Calculated properties

Q: What does r2SCAN meta-GGA give for BCl₂KO₃Zn₂ (R32, #155)?
A: The elastic constant C11 is 95.8 GPa, the elastic constant C12 is 38.4 GPa, the elastic constant C13 is 19.5 GPa, the elastic constant C33 is 28.4 GPa, the elastic constant C44 is 7.0 GPa and the elastic constant C14 is 3.2 GPa.

Task: estimate the r2SCAN+rVV10 and r2SCAN result for CuAu-ordered AlCuSe₂.
Answer: elastic constant C11 118 GPa, elastic constant C12 15.7 GPa, elastic constant C13 14.8 GPa, elastic constant C33 25.4 GPa, elastic constant C44 13.5 GPa and elastic constant C66 10.9 GPa

Q: What does r2SCAN meta-GGA give for BaCa2WN4 (Pmn21)?
A: The elastic constant C44 is 27.8 GPa, the elastic constant C55 is 41.4 GPa and the elastic constant C66 is 37.0 GPa.

Task: estimate the r2SCAN+U and HSE06 result for YWO4 (C2).
Answer: elastic constant C11 296 GPa, elastic constant C12 100 GPa, elastic constant C13 136 GPa, elastic constant C22 240 GPa, elastic constant C23 103 GPa and elastic constant C33 277 GPa

Task: estimate the r2SCAN meta-GGA result for LuYO2(O2) (Cm).
Answer: elastic constant C11 254 GPa, elastic constant C12 151 GPa, elastic constant C13 112 GPa, elastic constant C22 241 GPa, elastic constant C23 123 GPa and elastic constant C33 230 GPa

Task: estimate the r2SCAN meta-GGA result for CuPt-ordered In₀.₅Ga₀.₅P (R3m, #160).
Answer: elastic constant C11 137 GPa, elastic constant C12 45.4 GPa, elastic constant C13 39.6 GPa, elastic constant C33 157 GPa, elastic constant C44 38.0 GPa and elastic constant C14 -12.1 GPa

Task: estimate the r2SCAN+rVV10 and r2SCAN result for As₂Ba₄S (I4̄2d, #122).
Answer: elastic constant C11 76.4 GPa, elastic constant C12 16.6 GPa, elastic constant C13 15.3 GPa, elastic constant C33 66.4 GPa, elastic constant C44 16.5 GPa and elastic constant C66 17.4 GPa

Q: What does r2SCAN meta-GGA give for InGa3O6 (Cm)?
A: The elastic constant C11 is 177 GPa, the elastic constant C12 is 72.6 GPa, the elastic constant C13 is 79.7 GPa, the elastic constant C22 is 238 GPa, the elastic constant C23 is 51.5 GPa and the elastic constant C33 is 195 GPa.

Task: estimate the r2SCAN meta-GGA result for Cu₃La₃Sb₄ (I4̄3d, #220).
Answer: elastic constant C11 141 GPa, elastic constant C12 40.4 GPa and elastic constant C44 48.3 GPa

Task: estimate the r2SCAN meta-GGA result for CaGa2O4 (Pna21).
Answer: elastic constant C44 29.1 GPa, elastic constant C55 52.0 GPa and elastic constant C66 36.2 GPa

Q: What does r2SCAN meta-GGA give for O₉Pb₃TiZr₂ (Cm, #8)?
A: The elastic constant C11 is 158 GPa, the elastic constant C12 is 63.5 GPa, the elastic constant C13 is 101 GPa, the elastic constant C22 is 229 GPa, the elastic constant C23 is 98.1 GPa and the elastic constant C33 is 207 GPa.

Task: estimate the r2SCAN+U and HSE06 result for BaTmFe4O7 (P21).
Answer: elastic constant C46 -2.8 GPa

Task: estimate the r2SCAN meta-GGA result for InLaO₄Sr (Pca2₁, #29).
Answer: elastic constant C44 47.8 GPa, elastic constant C55 59.4 GPa and elastic constant C66 57.2 GPa

Task: estimate the r2SCAN+U+rVV10 and HSE06 result for F₄H₈N₂OV (Pna2₁, #33).
Answer: elastic constant C11 50.8 GPa, elastic constant C12 29.1 GPa, elastic constant C13 21.8 GPa, elastic constant C22 63.8 GPa, elastic constant C23 29.6 GPa and elastic constant C33 69.2 GPa

Q: What does r2SCAN meta-GGA give for AsCoS (P2₁3, #198)?
A: The elastic constant C11 is 344 GPa, the elastic constant C12 is 42.0 GPa and the elastic constant C44 is 103 GPa.

Q: What does r2SCAN+rVV10 and r2SCAN give for ordered Hg₀.₅Zn₀.₅Te (Pmc2₁, #26)?
A: The elastic constant C44 is 15.1 GPa, the elastic constant C55 is 14.8 GPa and the elastic constant C66 is 16.1 GPa.